Computed values

Task: estimate the HSE06 on r2SCAN geometries result for an O atom (bonded to 1 In, 1 Ga and 2 Zn; 3.48 Å from the defect) at interstitial H (charge -1; as H on metal; nearest metals Zn at 1.7 Å, In at 2.0 Å, Zn at 2.1 Å, Ga at 2.7 Å and Ga at 3.4 Å) in amorphous InGaZnO4 cooled from the melt at 270 K/ps (remark: such values missed their lab check; a learned potential made the glass; usually not the lowest form at this charge).
Answer: quadrupole coupling C_Q of ¹⁷O -2.35 MHz

Task: estimate the HSE06 ΔSCF result for the mean line of the regular O atoms inside the amorphous SiO2 in a stack of SiO2 on Si(001) (model 2) (remark: one small model of the interface).
Answer: core-level O 1s binding energy (from the valence band maximum of Si, calibrated to one measured line) 532.24 eV

Task: estimate the r2SCAN+rVV10 result for a full inhibitor layer of phenylphosphonic acid (bound by PhPO3H2 → PC6H6O3* + ½ H2) on bare Mo(110) (1.54 nm² cell, 2.0 molecules per nm²) (remark: this method missed its lab check on layers' densities and losses).
Answer: mean reaction energy per molecule -5.40 eV and reaction energy of putting back the most weakly held molecule -5.62 eV

Task: estimate the r2SCAN+rVV10 result for Ru adatom on a free-standing 1T-HfSe2 monolayer containing a single top-layer Se vacancy (remark: not checked against measurements; may not be converged; a trap on the path costs more to leave; assumes that the spin changes freely).
Answer: barrier to pass through the sheet from where it lands (from above) 0.81 eV and barrier to pass through the sheet from where it lands (from below) 1.18 eV

Task: estimate the r2SCAN on HSE06 geometries result for copper on the silicon site in low quartz (silicon dioxide) (charge 0, spin 3/2, about C2 symmetry, nucleus: Si with 4 O at 1.61 Å, 5.84 Å from the atom with the most spin, mean of 2 alike).
Answer: net spin on the atom (in its Voronoi cell) 0.001 electrons

Q: What does r²SCAN give for wurtzite AlN with Gd on 4.17% of the cation sites (stress-free, one quasi-random Al46Gd2N48 cell, single domain) (remark: the same calculation in r2SCAN+rVV10 missed its lab check)?
A: The piezoelectric constant d33 is 5.6 pm/V, the piezoelectric constant d31 is -2.3 pm/V, the piezoelectric constant d15 is -3.0 pm/V and the piezoelectric constant d33,f of a clamped film (along c) is 4.18 pm/V.

Q: What does transition-state theory on rev-vdW-DF2//r2SCAN+rVV10 give for the reaction O-H* + MoO2Cl2 → O-MoO2Cl* + HCl (first ligand exchange) on hydroxylated rutile SnO2(110) (4.7 terminal OH nm⁻², 4.7 bridging OH nm⁻²) (surface cell area 1.29 nm²) (remark: r2SCAN+rVV10 missed its lab check on barriers; sensitive to the slab's thickness)?
A: The log10 of the rate constant of crossing the barrier in s⁻¹ (from the adsorbed state, 300 °C) is 9.6 and the log10 of the rate constant of crossing the barrier in s⁻¹ (from the adsorbed state, 400 °C) is 10.2.

Q: What does HSE06 + Boltzmann transport with a constant mean free path give for α′-Ag3In (after r2SCAN structural relaxation) (remark: not checked against measurements)?
A: The transverse orbital magnetoresistance Δρ/ρ (averaged over three axes, with field times mean free path at 100 T nm) is 1.6 %, the transverse orbital magnetoresistance Δρ/ρ (averaged over three axes, with field times mean free path at 1000 T nm) is 38 %, the longitudinal orbital magnetoresistance Δρ/ρ (averaged over three axes, with field times mean free path at 100 T nm) is 1.2 % and the longitudinal orbital magnetoresistance Δρ/ρ (averaged over three axes, with field times mean free path at 1000 T nm) is 26 %.

Q: What does rev-vdW-DF2 give for an ordered monolayer of the amine C10H6F17N (R-NH2 → RNH2*, R = 1H,1H,2H,2H-perfluorodecyl) on bare anatase TiO2(101) (3.45 molecules per nm², 2 per cell) (remark: this kind of calculation missed its lab check; such changes were mostly too negative)?
A: The change in work function on coating (the step in the vacuum level, with no band bending) is -0.98 eV.

Task: estimate the RPBE at r2SCAN's lattice result for nitrogen on the oxygen site in HZO (Pc) (polar orthorhombic phase, Hf and Zr in alternate (001) planes, charge +3, at a 3-fold site of O, C1 symmetry, local vibrational mode: the 2nd highest of 2, mainly a stretch of O-N) (remark: its lab check passed, but had no case like this; the structure may be metastable in r2SCAN; may lie within the host's longitudinal optical band).
Answer: harmonic wavenumber 791 cm-1

Q: What does r2SCAN+rVV10 give for a 6-atom Ir cluster on the β-Si3N4(10-10) surface terminated by 4.5 NH2 and 4.5 NH per nm² (lowest-lying isomer found, unreacted with the support) (remark: this method missed its lab check; may include a change of the surface itself; an atom lies within the surface)?
A: The energy per atom relative to the bulk metal is 2.80 eV and the binding energy per atom against free atoms (positive if bound) is 4.78 eV.

Task: estimate the r2SCAN+rVV10//rev-vdW-DF2 result for solid Ga2Cl4H2 (molecular crystal, space group C2/c, 2 formula units per primitive cell) (remark: the same calculation in rev-vdW-DF2 missed its lab check on differences between like compounds; melting and decomposition are ignored; a very soft mode may overstate the entropy and pressure).
Answer: log10 of the vapor pressure in Pa (-25 °C) -2.0, log10 of the vapor pressure in Pa (25 °C) 0.9, log10 of the vapor pressure in Pa (75 °C) 3.0 and sublimation temperature at a vapor pressure of 1 Torr 326 K